Computed values

compound & space group & system & theory & remark & result \\
\hline
β-Si3N4 & P63/m & Ti on Si's site next to interstitial H, net spin 1 μB at charge 0 and 0 μB at charge -1, in a metastable form at charge 0 & DD-r2SCAN & - & acceptor level (−1/0) above E_v 2.63 eV; acceptor level (−1/0) below E_c 4.32 eV \\
diamond cubic Si & Fd-3m & In on Si's site next to Pt on Si's site, net spin 1 μB at charge 0 and 0 μB at charge -1 & DD-r2SCAN & - & acceptor level (−1/0) above E_v 0.72 eV; acceptor level (−1/0) below E_c 0.43 eV \\
N adatom defect on a suspended 1T-SnSe2 monolayer & - & - & dielectric-dependent range-separated hybrid r2SCAN & depends on the cell's size; the same atoms are lower as another defect; such values missed their lab check & acceptor level (−1/0) above E_v 1.81 eV; acceptor level (−1/0) below E_c 0.55 eV; (0/-1) transition level referenced to vacuum -5.23 eV \\
4H-CSi & - & sulfur–carbon complex (S_{C}–C_{i}), quasi-cubic (k) C site, total magnetic moment 1 μB for q = +3 and 0 μB for q = +2, metastable configuration for q = +2 & DD-r2SCAN & the pair isn't bound at some charges & triple donor level (+2/+3) above E_v 0.87 eV; triple donor level (+2/+3) below E_c 2.63 eV \\
hexagonal La2O3 & P-3m1 & Al on La's site next to Hf on La's site, in its lowest form at each charge & hybrid DFT (HSE06) & not checked against measurements & transition level (−1/+1) above E_v 4.80 eV; pressure coefficient of the (+1/-1) transition level relative to the valence band maximum 12 meV/GPa; pressure coefficient of the (+1/-1) transition level relative to the conduction band, as depth below the CBM -7 meV/GPa \\
stibnite Sb2S3 & Pnma & Be on Sb's site, on the 4c site with 6 S neighbours at a mean 2.84 Å & hybrid DFT (HSE06) & not checked against measurements & transition level (−1/+1) above E_v 0.74 eV; transition level (−1/+1) below E_c 1.10 eV \\
ceria (CeO2) & Fm-3m & Pb on Ce's site & DD-RSH-CAM & spin-orbit coupling matters here, and is left out; r2SCAN misplaces the host's 4f levels; not converged with the cell's size; a charge may not be stable & transition level (+3/+4) above E_v 1.01 eV; transition level (+3/+4) below E_c 4.12 eV \\
alpha-Al2O3 & R-3c & lanthanum–vacancy complex (La_{Al}–Vac_{O}), spin-polarized, total moment 0 μB at charge state 0 and 1 μB at charge state -1 & DFT (r2SCAN) & this method missed its lab check & acceptor level (−1/0) above E_v 6.10 eV; acceptor level (−1/0) below E_c 1.05 eV \\
Al2AsSb & P-4m2 & titanium on the aluminum site, chemically ordered alloy & hybrid DFT (HSE06) & spin-orbit coupling matters here, and is left out; less sure for a partly filled d or f shell; this method missed its lab check & donor level (0/+1) above E_v 0.25 eV; donor level (0/+1) below E_c 1.10 eV; acceptor level (−1/0) above E_v 1.18 eV; acceptor level (−1/0) below E_c 0.16 eV \\
HfO4Zr & Pc & nitrogen on the oxygen site, O position, neighbour shell 2 Hf + 2 Zr averaging 2.19 Å, spin moment 0 μB at q = +5, 1 μB at q = +4, metastable at q = +5 & DFT (r2SCAN) & it has rearranged away from the named sites; one charge is never the lowest (negative U); an unsure charge correction; one charge would lose its carrier to a band; a lower structure may be missing; the host itself traps this carrier about as well; this method missed its lab check & transition level (+4/+5) above E_v -0.36 eV; transition level (+4/+5) below E_c 4.83 eV \\
monoclinic HfO2 & - & nickel in an interstitial position, most stable configuration of each charge state & DFT (r2SCAN) & not checked against measurements & donor level (0/+1) above E_v 3.33 eV; pressure coefficient of the (+1/0) transition level relative to the valence band maximum -7 meV/GPa; pressure coefficient of the (+1/0) transition level relative to the conduction band, as depth below the CBM 12 meV/GPa \\
luzonite AlAs4Ga3 & - & platinum in an interstitial position, chemically ordered alloy & hybrid DFT (HSE06) & a lower state may be missing; spin-orbit coupling matters here, and is left out; less sure for a partly filled d or f shell; this method missed its lab check & donor level (0/+1) above E_v 0.23 eV; donor level (0/+1) below E_c 1.44 eV \\
an extra Sn atom in amorphous SiO2 with one OH group to six Si & - & mean over cells' lowest sites & PBEsol on r2SCAN geometries & not checked against measurements; the glass is a bond-switching model & transition level (0/+2) above E_v 2.45 eV \\
alpha-quartz SiO2 & P3221 & S on O's site next to interstitial H, net spin 1 μB at charge +2 and 0 μB at charge +1, in a metastable form at charge +1 & hybrid DFT (HSE06) & the same atoms are lower as another defect; the pair isn't bound at some charges & double donor level (+1/+2) above E_v 0.26 eV; double donor level (+1/+2) below E_c 7.56 eV \\
isolated gallium adatom on an unsupported 2H-WS2 monolayer & - & - & rev-vdW-DF2 & a shallow level, mostly set by the cell's size; depends on the cell's size; such values missed their lab check & donor level (0/+1) above E_v 1.38 eV; donor level (0/+1) below E_c 0.48 eV; (+1/0) transition level referenced to vacuum -4.55 eV \\
GaAl7N8 & Cm & Ir on Al's site, an ordered alloy, on the 4b site with 4 N neighbours at a mean 1.89 Å & r2SCAN with HSE06 band edges & spin-orbit coupling matters here, and is left out; less sure for a partly filled d or f shell; a charge may not be stable; an unsure finite-size correction; the host's gap may be too narrow & triple acceptor level (−3/−2) above E_v 4.97 eV; triple acceptor level (−3/−2) below E_c 0.26 eV \\
orthorhombic O3PbZr & - & ruthenium in an interstitial position & r2SCAN with HSE06 band edges & a lower state may be missing; less sure for a partly filled d or f shell; the host's gap is unsure & transition level (+2/+4) above E_v 1.35 eV; transition level (+2/+4) below E_c 2.51 eV; double donor level (+1/+2) above E_v 2.06 eV; double donor level (+1/+2) below E_c 1.80 eV; donor level (0/+1) above E_v 2.50 eV; donor level (0/+1) below E_c 1.36 eV \\
cubic Sc2O3 & Ia-3 & H on O's site & r2SCAN with HSE06 band edges & the host's gap may be too narrow; this method missed its lab check & donor level (0/+1) above E_v 4.91 eV; donor level (0/+1) below E_c 0.78 eV \\
AlSb & F-43m & palladium on the aluminum site & r2SCAN+rVV10 with HSE06 band edges & spin-orbit coupling matters here, and is left out; less sure for a partly filled d or f shell; a charge may not be stable & triple acceptor level (−3/−2) above E_v 1.74 eV; triple acceptor level (−3/−2) below E_c 0.02 eV \\
Al8As7Sb & F-43m & silicon in an interstitial position, chemically ordered alloy & G0W0 from r2SCAN + r2SCAN relaxation energies & a lower state may be missing; a charge may not be stable; not converged with the cell's size; not checked against measurements & double donor level (+1/+2) above E_v 1.24 eV; donor level (0/+1) above E_v 1.25 eV \\
zincite (OZn) & - & copper–vacancy complex (Cu_{Zn}–Vac_{O}), spin-polarized, total moment 0 μB at charge state +1 and 1 μB at charge state 0 & DFT (r2SCAN) & one charge is never the lowest (negative U); this method missed its lab check & donor level (0/+1) above E_v 1.08 eV; donor level (0/+1) below E_c 0.18 eV \\
h-BN & P63/mmc & interstitial P & hybrid DFT (HSE06) & a lower state may be missing; the host's gap may be too narrow; this method missed its lab check & transition level (−3/−1) above E_v 4.44 eV; transition level (−3/−1) below E_c 1.07 eV \\
ferroelectric LiO3Ta & R3c & palladium on the tantalum site & DD-RSH-CAM & less sure for a partly filled d or f shell; an unsure finite-size correction; a charge may not be stable & transition level (−5/−4) above E_v 5.82 eV; transition level (−5/−4) below E_c 0.72 eV \\
rutile GeO2 & P42/mnm & vacancy of O, net spin 0 μB at charge +2 and 1 μB at charge +1 & DD-r2SCAN & one charge is never the lowest (negative U) & double donor level (+1/+2) above E_v 3.41 eV; double donor level (+1/+2) below E_c 1.59 eV \\
ZrSiO4 & I41/amd & Re on Si's site & G0W0 from r2SCAN + r2SCAN relaxation energies & spin-orbit coupling matters here, and is left out; less sure for a partly filled d or f shell; the host's gap may be too narrow; not converged with the cell's size; not checked against measurements & triple donor level (+2/+3) above E_v 1.68 eV \\
2H-AlN & - & iridium on the aluminum site, spin-polarized, total moment 1 μB at charge state -3 and 0 μB at charge state -4 & HISS & an unsure charge correction; this method missed its lab check & transition level (−4/−3) above E_v 6.27 eV; transition level (−4/−3) below E_c 0.35 eV \\
MgSe2Zn & P-4m2 & platinum on the zinc site, chemically ordered alloy & DD-RSH-CAM & spin-orbit coupling matters here, and is left out; less sure for a partly filled d or f shell; a charge may not be stable & double donor level (+1/+2) above E_v 0.05 eV; double donor level (+1/+2) below E_c 3.71 eV \\